DFT results

HSE06 predicts that Pd2Te (P63/mmc) has an energy of formation of -0.40 eV per atom.
r2SCAN gives NiCuAl4 (C2/m) an energy of formation of -0.21 eV per atom.